[HISS] beta-HfMo2O8 (C2/c), W on the Mo site, 1 in 8: calculated widest gap near the Fermi level = 5.208 eV, calculated gap between filled and empty levels = 5.208 eV